Computed values

compound & symmetry & method & result & observed \\
\hline
ScRuAs & P-62m & r2SCAN & density 7.57 g/cm³; energy above competing phases -1 meV/atom; cohesive energy 5.46 eV/atom; states at Fermi level 0.31 per eV per atom & - \\
YCoGaTe5 & P1 & r2SCAN+rVV10 & density 5.87 g/cm³; energy above competing phases 75 meV/atom; cohesive energy 3.75 eV/atom; states at Fermi level 0.22 per eV per atom & - \\
Mn1 Ru4 & R-3m & r2SCAN & density 11.29 g/cm³; energy above competing phases 22 meV/atom; cohesive energy 5.71 eV/atom; states at Fermi level 0.78 per eV per atom & - \\
cobalt diphosphide & Pnnm & r2SCAN+rVV10 & density 5.20 g/cm³; cohesive energy 4.53 eV/atom; states at Fermi level 0.279 per eV per atom & CoP2 (monoclinic, P21/c): density 5.08 g/cm³ (300 K) \\